Calculations on Ta₄N₅ (I4/m, tetragonal) (compare: mixture) with PBEsol against the same mixture yield an energy in PBEsol above the mixture of its competing phases of -4 meV per atom.

Calculations on Ni₂Sb (Pnma, orthorhombic) (compare: mixture) with PBEsol against the same mixture yield an energy in PBEsol above the mixture of its competing phases of 100 meV per atom.

Calculations on UBeO₄ (Cmcm, orthorhombic) (compare: mixture) with PBEsol against the same mixture yield an energy in PBEsol above the mixture of its competing phases of 63 meV per atom.

Calculations on Pt₃Er₅ (P6₃/mcm, hexagonal) (compare: mixture) with PBEsol against the same mixture yield an energy in PBEsol above the mixture of its competing phases of 21 meV per atom.

With PBEsol against the same mixture, we obtain for Al₄Ba (I4/mmm, tetragonal) (compare: mixture) an energy in PBEsol above the mixture of its competing phases of -91 meV per atom.

Calculations on Nd6Cu16Al7 (Fm-3m) (compare: mixture) with PBEsol against the same mixture yield an energy in PBEsol above the mixture of its competing phases of 27 meV per atom.

Calculations on Cu₄Y₃Si₄ (Immm, orthorhombic) (compare: mixture) with PBEsol against the same mixture yield an energy in PBEsol above the mixture of its competing phases of -6 meV per atom.

Calculations on BaAu2 (P6/mmm) (compare: mixture) with PBEsol against the same mixture yield an energy in PBEsol above the mixture of its competing phases of -51 meV per atom.

Calculations on AlGaPt₅Zr (I4mm, tetragonal) (compare: mixture) with PBEsol against the same mixture yield an energy in PBEsol above the mixture of its competing phases of 21 meV per atom.

With PBEsol against the same mixture, we obtain for Ca2Pd8As (P4/mmm) (compare: mixture) an energy in PBEsol above the mixture of its competing phases of 39 meV per atom.

Calculations on Hf₁₁GaN₁₂ (P6̄m2, hexagonal) (compare: mixture) with PBEsol against the same mixture yield an energy in PBEsol above the mixture of its competing phases of 54 meV per atom.